Calculated properties

When a F_i center in O4 Si1 Zr1 (space group I41/amd, No. 141) (lowest-energy state along the hop path) is calculated with PBEsol (remark: a rival form or path lies close; not checked against measurements), the minimum principal component of the elastic dipole tensor, charge state +1, Fermi level at the valence band maximum (positive for expansion) is 3.4 eV, the elastic dipole tensor, middle principal component, q = +1, E_F at VBM, positive if the defect expands the lattice is 12.9 eV and the maximum principal elastic dipole, charge +1, E_F − E_VBM = 0 (positive for expansion) is 17.7 eV. We ran r2SCAN on a Be_C-S_C pair in diamond (C) (ground-state configuration in each charge state) and found that its algebraically smallest eigenvalue of P_ij, the elastic dipole tensor, in the 0 charge state (positive if the crystal expands) is 23.5 eV, its P_2 (q = 0), elastic dipole tensor eigenvalue with P_1 ≤ P_2 ≤ P_3 (positive for expansion) is 32.2 eV and its maximum eigenvalue of the elastic dipole tensor P_ij for q = 0 (positive = expansive) is 32.2 eV.